First-principles data

bare β-Si3N4(0001), Si atom (in C8H21N2Si; bonded to H and 2 N, and to N of the surface) of reacted SiH2(NEt2)2 (split into C8H21N2Si (on N and Si) and H (on Si)), coverage 0.67 per nm² | HSE06 ΔSCF on r2SCAN+rVV10 geometries (remark: not checked against measurements; the surface is metastable, as it has a lower form; other products may be lower) | core-level Si 2p3/2 binding-energy shift (relative to Si bonded to 2 H and 2 N in gaseous SiH2(NEt2)2): 1.41 eV
H/Ru(0001) (1 ML, fcc hollow), Si atom (bonded to 3 O and C) of intact adsorbed (3-aminopropyl)triethoxysilane, areal coverage of 0.63 per square nanometer | RPBE ΔSCF on r2SCAN+rVV10 geometries (remark: not checked against measurements; at best metastable, as a reacted form is lower; the hole is probably overscreened in this small cell) | core-level Si 2p3/2 binding-energy shift (relative to Si bonded to 3 O and C in gaseous APTES, after adding the adsorbate-free surface's work function): 0.03 eV
bare (001) surface of monoclinic HfO2, Si atom (in C4H13N2Si; bonded to H and 2 N, and to O of the surface) of reacted SiH(NMe2)3 (split into C4H13N2Si (on Hf and O) and C2H6N (on Hf)), areal coverage of 0.95 per square nanometer | r2SCAN ΔSCF on r2SCAN+rVV10 geometries (remark: not checked against measurements; the surface is metastable, as it has a lower form; other products may be lower) | core-level Si 2p3/2 binding-energy shift (relative to Si bonded to H and 3 N in gaseous SiH(NMe2)3): 0.58 eV | initial-state part of the Si 2p3/2 shift (relative to Si bonded to H and 3 N in gaseous SiH(NMe2)3): 1.61 eV | final-state (screening) part of the Si 2p3/2 shift (relative to Si bonded to H and 3 N in gaseous SiH(NMe2)3): -1.03 eV
adsorbate-free Co (0001) facet, Si atom (bonded to 3 H and N, and to 3 Co of the surface; one of 2 alike) of intact adsorbed trisilylamine, areal coverage of 1.19 per square nanometer | RPBE ΔSCF on r2SCAN+rVV10 geometries (remark: not checked against measurements; at best metastable, as a reacted form is lower) | core-level Si 2p3/2 binding-energy shift (relative to Si bonded to 3 H and N in gaseous SiH3(NSi2H6), after adding the adsorbate-free surface's work function): -1.86 eV
amorphous Ta2O5 with 4.7 OH per nm², Si atom (in C3H9Si; bonded to 3 C, and to O of the surface) of reacted SiMe3Cl (split into C3H9Si (on O) and Cl (with no bond to the surface)), coverage 0.79 per nm² | PBEsol ΔSCF on r2SCAN+rVV10 geometries (remark: not checked against measurements; one small patch, and a learned potential made the glass; the surface is metastable, as it has a lower form; other products may be lower) | core-level Si 2p3/2 binding-energy shift (relative to Si bonded to 3 C and Cl in gaseous SiMe3Cl): -1.97 eV
bare Ge(100) in the p(2×2) buckled-dimer reconstruction, Si atom (in C4H12NSi; bonded to 2 H and N, and to Ge of the surface) of the adsorbed product of the step SiH2(NEt2)2 → SiH2(NEt2)* + NEt2*, areal coverage of 0.78 per square nanometer | r2SCAN ΔSCF on r2SCAN+rVV10 geometries (remark: not checked against measurements; the product may have lower forms) | core-level Si 2p3/2 binding-energy shift (relative to Si bonded to 2 H and 2 N in gaseous SiH2(NEt2)2): -1.18 eV | initial-state part of the Si 2p3/2 shift (relative to Si bonded to 2 H and 2 N in gaseous SiH2(NEt2)2): 0.90 eV | final-state (screening) part of the Si 2p3/2 shift (relative to Si bonded to 2 H and 2 N in gaseous SiH2(NEt2)2): -2.08 eV
SiO2(101) (α-cristobalite, single SiOH: 4.9 nm⁻²), Si atom (in C3H9O4Si; bonded to 2 O and C, and to O of the surface) of the adsorbed product of the step O-SiHMe(OEt)* + O3 → O-SiMe(OEt)(OOOH)* (earlier: SiHMe(OEt)2 binds at O-H and loses OEt as EtOH), areal coverage of 0.61 per square nanometer | HSE06 ΔSCF on r2SCAN+rVV10 geometries (remark: not checked against measurements; the product may have lower forms) | core-level Si 2p3/2 binding-energy shift (relative to Si bonded to H, 2 O and C in gaseous SiHMe(OEt)2): 1.22 eV
wurtzite ZnO(10-10) face after fluorination to 11.9 F atoms per nm², Si atom (bonded to 2 N and 2 C) of intact adsorbed SiMe2(NMe2)2, areal coverage of 0.75 per square nanometer | PBEsol ΔSCF on r2SCAN+rVV10 geometries (remark: not checked against measurements; the surface is metastable, as it has a lower form; a bond of the surface opens) | core-level Si 2p3/2 binding-energy shift (relative to Si bonded to 2 N and 2 C in gaseous SiMe2(NMe2)2): 1.65 eV
GaN(0001) with its top Ga layer fully capped by OH and H2O in a 3:1 ratio, Si atom (in SiH3; bonded to 3 H, and to O of the surface) of the adsorbed product of the step O-H* + SiH3(NiPr2) → O-SiH3* + HNiPr2, areal coverage of 0.95 per square nanometer | r2SCAN ΔSCF on r2SCAN+rVV10 geometries (remark: not checked against measurements; the slab has an unscreened polarization field; the surface is metastable, as it has a lower form; the product may have lower forms) | core-level Si 2p3/2 binding-energy shift (relative to Si bonded to 3 H and N in gaseous SiH3(NiPr2)): -0.59 eV | initial-state part of the Si 2p3/2 shift (relative to Si bonded to 3 H and N in gaseous SiH3(NiPr2)): 0.36 eV | final-state (screening) part of the Si 2p3/2 shift (relative to Si bonded to 3 H and N in gaseous SiH3(NiPr2)): -0.95 eV
OH/H-terminated Si0.5Ge0.5(100) (OH on Si and H on Ge of each dimer, alternating sides along the row), Si atom (in Cl3Si; bonded to 3 Cl, and to O of the surface) of reacted SiHCl3 (split into Cl3HOSi (with OH from the slab, with no bond to the surface) and H (on Si)), areal coverage of 0.82 per square nanometer | PBEsol ΔSCF on r2SCAN+rVV10 geometries (remark: not checked against measurements; one random arrangement of the alloy; other products may be lower) | core-level Si 2p3/2 binding-energy shift (relative to Si bonded to H and 3 Cl in gaseous SiHCl3): -1.44 eV
bare AlN(10-10) surface, Si atom (bonded to H and 3 Cl, and to N of the surface) of intact adsorbed SiHCl3, areal coverage of 1.08 per square nanometer | HSE06 ΔSCF on r2SCAN+rVV10 geometries (remark: not checked against measurements; partly dissociated, with a bond stretched by over 18%; at best metastable, as a reacted form is lower) | core-level Si 2p3/2 binding-energy shift (relative to Si bonded to H and 3 Cl in gaseous SiHCl3): -1.54 eV
amorphous InGaZnO4 with 6.9 OH per nm², Si atom (in C4H11O3Si; bonded to 3 O, and to O of the surface) of the adsorbed product of the step O-Si(OEt)3* + H2O → O-Si(OH)(OEt)2* + EtOH (earlier: Si(OEt)4 binds at O-H and loses OEt as EtOH), coverage 0.86 per nm² | HSE06 ΔSCF on r2SCAN+rVV10 geometries (remark: not checked against measurements; one small patch, and a learned potential made the glass; the surface is metastable, as it has a lower form; the product may have lower forms) | core-level Si 2p3/2 binding-energy shift (relative to Si bonded to 4 O in gaseous Si(OEt)4): -1.06 eV
gaseous chlorotrimethylsilane (SiMe3Cl), Si atom (bonded to 3 C and Cl), isolated molecule | CCSD(T) with a fixed core hole on r2SCAN+rVV10 geometries | core-level Si 2p3/2 binding-energy shift (relative to Si bonded to 4 H in gaseous SiH4): -0.20 eV
adsorbate-free Ta (110) facet, Si atom (bonded to N and 3 C) of intact adsorbed SiMe3(NMe2), areal coverage of 0.81 per square nanometer | RPBE ΔSCF on r2SCAN+rVV10 geometries (remark: not checked against measurements) | core-level Si 2p3/2 binding-energy shift (relative to Si bonded to N and 3 C in gaseous SiMe3(NMe2), after adding the adsorbate-free surface's work function): 0.19 eV
(0001) face of hexagonal-phase La2O3 after hydroxylation, with OH at an areal density of 10.0 nm⁻², Si atom (in Cl5Si2; bonded to 3 Cl and Si, and to O of the surface) of the adsorbed product of the step O-H* + Si2Cl6 → O-Si(SiCl3)Cl2* + HCl (SiCl3 = trichlorosilyl), areal coverage of 0.83 per square nanometer | HSE06 ΔSCF on r2SCAN+rVV10 geometries (remark: not checked against measurements; one of several forms of this termination; the surface is metastable, as it has a lower form; the product may have lower forms; a little less sure, as it converged slowly) | core-level Si 2p3/2 binding-energy shift (relative to Si bonded to 3 Cl and Si in gaseous Si2Cl6): -3.07 eV